Calculated properties

tetragonal Zn₂Ni₉Fe (P4/mmm), at 2.5 GPa / MGGAC / density of electronic states g(E) within roughly 0.4 eV on either side of the Fermi level: 0.650 states/eV per atom / spin polarization near the Fermi level: -50.17 % / largest atomic spin magnetic moment: 3.182 Bohr magnetons
rhombohedral SnMn₄Se₈ (R3̄m), no spin / DFT-LDA / density of electronic states g(E) within roughly 0.4 eV on either side of the Fermi level: 1.571 states/eV per atom
LiMgSc8Ag2Zn4 (P2/m) / DFT (PBEsol) / density of electronic states g(E) within roughly 0.4 eV on either side of the Fermi level: 0.979 states/eV per atom
orthorhombic AlIr₆Li₅ (Immm) / HSE06 hybrid DFT / density of electronic states g(E) within roughly 0.4 eV on either side of the Fermi level: 0.663 states/eV per atom
D024 TiPt3 (P63/mmc), +1.5% biaxial strain in the (10-10) plane, other dimensions held / r2SCAN meta-GGA / density of electronic states g(E) within roughly 0.4 eV on either side of the Fermi level: 0.520 states/eV per atom / mean in-plane stress σ∥ (positive = tensile): 8.207 GPa
monoclinic Al₃Co₂Fe₇ (C2/m) / DFT-LDA / density of electronic states g(E) within roughly 0.4 eV on either side of the Fermi level: 0.987 states/eV per atom / spin polarization near the Fermi level: -0.59 % / largest atomic spin magnetic moment: 2.334 Bohr magnetons
tetragonal GaCu₉Sc₂ (P4/mmm), on the lattice of Sc2Co9Ga / DFT-LDA / density of electronic states g(E) within roughly 0.4 eV on either side of the Fermi level: 0.557 states/eV per atom
CoNiSi4 (Pmmn), +3% biaxial strain in the (100) plane / LAK / density of electronic states g(E) within roughly 0.4 eV on either side of the Fermi level: 0.193 states/eV per atom
orthorhombic Ga₄Ag₃PdSrBa (I2₁2₁2₁), +4.5% uniaxial strain along [001], other dimensions held / DFT (PBEsol) / density of electronic states g(E) within roughly 0.4 eV on either side of the Fermi level: 0.542 states/eV per atom / elastic strain energy: 10.73 meV atom⁻¹ / applied uniaxial stress (σ > 0 for tension): 3.455 GPa
trigonal SnHfTe₄ (P3̄m1), at 8 GPa / HSE06+D3(BJ) / density of electronic states g(E) within roughly 0.4 eV on either side of the Fermi level: 0.269 states/eV per atom
UAuSb2 (P4/nmm), +3% biaxial strain in the (001) plane, other dimensions held / HSEsol / density of electronic states g(E) within roughly 0.4 eV on either side of the Fermi level: 0.489 states/eV per atom
cubic RuKO₃ (Pm3̄m) / AM05 / density of electronic states g(E) within roughly 0.4 eV on either side of the Fermi level: 0.767 states/eV per atom
tetragonal Cu₃AgPd₂ (P4/mmm) / HSE06 hybrid DFT / density of electronic states g(E) within roughly 0.4 eV on either side of the Fermi level: 0.178 states/eV per atom
Fe3B (Pnma), +0.5% uniaxial strain along [001] / HSE06 hybrid DFT / density of electronic states g(E) within roughly 0.4 eV on either side of the Fermi level: 0.313 states/eV per atom / spin polarization near the Fermi level: -28.41 % / largest atomic spin magnetic moment: 3.048 Bohr magnetons
MoReS2Te2 (Cm), +3.6% shear strain between [001] and [010] / r2SCAN meta-GGA / density of electronic states g(E) within roughly 0.4 eV on either side of the Fermi level: 0.236 states/eV per atom
orthorhombic Cu₄CaSbAs (Cmmm) / OFR2 / density of electronic states g(E) within roughly 0.4 eV on either side of the Fermi level: 0.241 states/eV per atom
cubic Ru₈Mn₄SbAs₃ (Pm3̄m) / AM05 / density of electronic states g(E) within roughly 0.4 eV on either side of the Fermi level: 0.609 states/eV per atom / spin polarization near the Fermi level: 74.37 % / largest atomic spin magnetic moment: 3.343 Bohr magnetons
monoclinic MoW₃Ge₂Si₆ (Pm), +3% uniaxial strain along [010], other dimensions held / r2SCAN meta-GGA / density of electronic states g(E) within roughly 0.4 eV on either side of the Fermi level: 0.130 states/eV per atom / elastic strain energy: 16.10 meV atom⁻¹ / applied uniaxial stress (σ > 0 for tension): 12.29 GPa
monoclinic WNbS₂Se₂ (Pm), +1.6% biaxial strain in the (001) plane / r²SCAN+D3(BJ) / density of electronic states g(E) within roughly 0.4 eV on either side of the Fermi level: 0.343 states/eV per atom / elastic strain energy: 7.392 meV atom⁻¹ / mean in-plane stress σ∥ (positive = tensile): 3.768 GPa
W / DFT (PBEsol) / density of electronic states g(E) within roughly 0.4 eV on either side of the Fermi level: 0.493 states/eV per atom / largest normal-mode wavenumber at the simulation cell's Brillouin-zone center: 175.9 cm⁻¹
CrRh2Pb (I4/mmm), -1% biaxial strain in the (001) plane / DFT (PBEsol) / density of electronic states g(E) within roughly 0.4 eV on either side of the Fermi level: 0.580 states/eV per atom / largest atomic spin magnetic moment: 2.742 Bohr magnetons / elastic strain energy: 2.073 meV atom⁻¹ / mean in-plane stress σ∥ (positive = tensile): -2.321 GPa
orthorhombic C₁₀H₆As₄O₄ (Fmmm), +2.4% biaxial strain in the (001) plane, other dimensions held / rev-vdW-DF2 / density of electronic states g(E) within roughly 0.4 eV on either side of the Fermi level: 0.057 states/eV per atom
monoclinic Co₅RuMoW (C2), -2.4% uniaxial strain along [010], other dimensions held / r²SCAN+rVV10 / density of electronic states g(E) within roughly 0.4 eV on either side of the Fermi level: 0.822 states/eV per atom
monoclinic CrVB₂ (C2/m) / DFT-LDA / density of electronic states g(E) within roughly 0.4 eV on either side of the Fermi level: 0.566 states/eV per atom